[AM05] MnRe2FeB4 (space group Pm, no. 6) (remark: doubtful: it includes the strain energy of another functional's geometry): E_form = -0.35 eV/atom
[rev-vdW-DF2] wurtzite InAs (space group P63mc), -0.8% uniaxial strain along [0001]: energy difference ΔE with respect to the unstrained lattice = 0.518 meV/atom, uniaxial stress (tension positive) = -0.699 GPa
[DFT-HSE06] Hf2Al (space group P63/mmc): single-crystal elastic constant C33 = 225.8 GPa, single-crystal elastic constant C44 = 75.65 GPa, Poisson's ratio (Voigt–Reuss–Hill average) = 0.259, vL (polycrystal) = 4.415 km s⁻¹, speed of sound (shear waves, polycrystal) = 2.519 km s⁻¹, Debye characteristic temperature from elastic data = 307.3 K
[DFT-PBEsol] ordered NbGa0.5Al1.5 (space group R-3m, no. 166), at 3 GPa: volume = 15.1 Å³ per atom
[r2SCAN+SOC] TaPt (space group Cmcm): E_form = -0.60 eV/atom
[DFT-PBEsol] Pb4HgS5 (space group I4, no. 79) (remark: doubtful: the gap is so narrow that the bands may be crossed or inverted): calculated min. direct gap = 0.795 eV
[DFT-HSE06] Na2LiInBr2Cl4 (space group P1, no. 1): calculated VBM–CBM gap = 4.64 eV
[DFT-PBEsol] Sr4CoAu (space group P4/mmm, no. 123): volume = 32.8 Å³ per atom
[HISS] Sr2CuGa (space group R3m, no. 160) (remark: doubtful): mean Fermi velocity ⟨vF⟩ = 3.903 10⁵ m/s
[DFT-r2SCAN] Cs2TeCl4I2 (space group I4/mmm, no. 139), at 4.5 GPa (remark: without LO-TO splitting): top zone-centre optical mode = 288 1/cm
[PBEsol+DMFT] MnCo2Bi (space group Immm, no. 71): highest long-lived on-site d-electron moment in the paramagnetic (PM) phase = 3.676 μB, largest instantaneous d-shell magnetic moment = 3.796 μB
[WC] Ag2Rh3Zn (space group P4/mmm, no. 123), on the lattice of Ag2Cu3Zn: density of states N(E) averaged over approximately EF ± 0.2 eV = 1.448 states/eV per atom, maximum local spin moment = 0.000 μB